| Formula | Space group | Case | Method | Remark | Result |
|---|---|---|---|---|---|
| Fr2PtH2 | I4/mmm | - | MS-PBEl | doubtful | hole effective mass (harmonic mean over directions) 2.651 m0 |
| CsLi2BiBr6 | R-3, no. 148 | - | r2SCAN meta-GGA | - | hole effective mass (harmonic mean over directions) 2.315 m0 |
| BaPbAl4O8 | Pm, no. 6 | - | r2SCAN meta-GGA | doubtful | hole effective mass (harmonic mean over directions) 1.699 m0 |
| CuAgC8N6 | Cm, no. 8 | - | r2SCAN+D3(BJ) | doubtful: it relaxed to a cell whose proportions differ from the given one's by over 8% | hole effective mass (harmonic mean over directions) 2.162 m0; mixing energy relative to AgC4N3 and CuC4N3 in the Ima2 structure -0.194 meV atom⁻¹ |
| CuCd2GaS4 | I-42m, no. 121 | - | r2SCAN meta-GGA | - | hole effective mass (harmonic mean over directions) 0.676 m0 |
| rhombohedral CrCl3 | R-3 | sheet, 2 layers | r2SCAN+rVV10 | - | hole effective mass (harmonic mean over directions) 2.587 m0; highest spin moment of any atom 2.955 μ_B |
| MgV2O5 | Cmcm, no. 63 | - | r2SCAN+D3(BJ) | doubtful | hole effective mass (harmonic mean over directions) 5.393 m0 |
| BaAlGa3O7 | P6_3, no. 173 | - | DFT (PBEsol) | - | hole effective mass (harmonic mean over directions) 2.031 m0; Voigt–Reuss–Hill shear modulus 71.87 GPa; isotropic Young's modulus in the Voigt–Reuss–Hill (VRH) scheme 185.1 GPa; frequency of the highest optical mode at Γ in the computed cell 801.9 1/cm; mixing energy relative to BaGa4O7 and BaAl4O7 in the P63/m structure -7.647 meV atom⁻¹; Hill-averaged Poisson ratio 0.288 |
| Sr2SnTe3 | C2/c, no. 15 | - | r2SCAN meta-GGA | - | hole effective mass (harmonic mean over directions) 0.660 m0 |
| LaLu3W6O24 | P1, no. 1 | - | DFT (PBEsol) | - | hole effective mass (harmonic mean over directions) 4.197 m0; median of the energy distribution of optical transitions 7.625 eV; mixing energy relative to La2W3O12 and Lu2W3O12 in the C2/c structure 6.681 meV atom⁻¹ |
| MnPd2O6 | P-31m, no. 162 | - | r2SCAN meta-GGA | - | hole effective mass (harmonic mean over directions) 3.063 m0; highest spin moment of any atom 2.875 μ_B |
| AuCoS2 | R-3m, no. 166 | - | r2SCAN meta-GGA | - | hole effective mass (harmonic mean over directions) 0.765 m0 |
| Sr3VPO8 | R3m | - | r2SCAN meta-GGA | doubtful | hole effective mass (harmonic mean over directions) 2.493 m0 |
| Ti3Pt2NiGe3 | Imm2 | - | DFT (PBEsol) | doubtful | hole effective mass (harmonic mean over directions) 0.816 m0 |
| CdI2 | R-3m | sheet, 1 layer | r2SCAN+D3(BJ)-ATM | - | hole effective mass (harmonic mean over directions) 0.867 m0 |
| Na2TaNbSe3Te | Cm, no. 8 | - | DFT (PBEsol) | doubtful | hole effective mass (harmonic mean over directions) 0.780 m0 |
| Li2GeO3 | Imm2, no. 44 | - | HSE06 hybrid DFT | - | hole effective mass (harmonic mean over directions) 2.115 m0 |
| Be2SnSiP4 | I-4, no. 82 | - | r2SCAN meta-GGA | - | hole effective mass (harmonic mean over directions) 0.271 m0 |
| Sr5Ta2Sb2O15 | P3m1, no. 156 | - | DFT (PBEsol) | - | hole effective mass (harmonic mean over directions) 1.602 m0 |
| V2MnBr6 | C2/m, no. 12 | - | HSE06 hybrid DFT | not the ground state; doubtful | hole effective mass (harmonic mean over directions) 9.077 m0 |
| Mg2Cr2O7 | C2/m, no. 12 | - | r2SCAN meta-GGA | doubtful | hole effective mass (harmonic mean over directions) 4.481 m0 |
| Mg2NH | Fd-3m, no. 227 | - | mBJ | doubtful | hole effective mass (harmonic mean over directions) 1.303 m0 |
| YAgSe2 | P2/m, no. 10 | - | WC | - | hole effective mass (harmonic mean over directions) 0.308 m0 |
| Li3AgBi4Zr2O8Se4 | C222 | - | DFT (PBEsol) | doubtful | hole effective mass (harmonic mean over directions) 0.601 m0 |
| La3AlGa4SnO14 | P3, no. 143 | - | r2SCAN meta-GGA | - | hole effective mass (harmonic mean over directions) 3.625 m0; mixing energy relative to La3Ga5SnO14 and La3Al5SnO14 in the P321 structure -1.061 meV atom⁻¹ |
| CaMgP2Se6 | R3, no. 146 | 2D form, 3 monolayers | r2SCAN+rVV10 | - | hole effective mass (harmonic mean over directions) 0.818 m0 |
| Pb4Sn2Te5Se | C2/m, no. 12 | - | WC | doubtful | hole effective mass (harmonic mean over directions) 0.095 m0 |
| NaAg2Bi3ZrS8 | C2/m, no. 12 | - | mBEEF | - | hole effective mass (harmonic mean over directions) 0.267 m0 |
| CuAg5As2S8 | C2, no. 5 | - | r2SCAN meta-GGA | - | hole effective mass (harmonic mean over directions) 0.419 m0; mixing energy relative to Cu3AsS4 and Ag3AsS4 in the I-42m structure 1.672 meV atom⁻¹ |
| Sr2CaO3 | P-3m1 | - | r2SCAN meta-GGA | - | hole effective mass (harmonic mean over directions) 0.895 m0 |
| WMoSeTe3 | Pmn2_1, no. 31 | - | MVS | - | hole effective mass (harmonic mean over directions) 1.239 m0 |
| Ba2Sr4N3H3 | C2/m, no. 12 | - | DFT (PBEsol) | doubtful | hole effective mass (harmonic mean over directions) 1.471 m0 |